Computed values

Crystal & Space group & Theory & Phonon MFP at 50% of cumulative κ$_L$ at 300 K from the Boltzmann transport equation with r2SCAN [nm] & 4-phonon to total scattering rate ratio for heat-carrying modes (phonon BTE, r2SCAN, 300 K) [%] & Δκ$_L$/κ$_L$ from natural to isotopically pure composition (r2SCAN+vdW, 300 K) [%] \\
\hline
SnGeTe3 & P-31m & r²SCAN+rVV10 & 29.7 & 6.9 & 1.2 \\